DFT results

Formula	System	Theory	Remark	CBM weight on O [%]	Conduction-band-edge spin splitting ΔE$_c$ (minority − majority) [eV]
AlP (F-43m) with O on 3.12% of the P sites (7.6×10²⁰ cm⁻³)	periodic array of neutral dopants, at the undoped r2SCAN lattice, site symmetry 3m, no spin-orbit coupling	r²SCAN	not checked against measurements	1.4	-0.103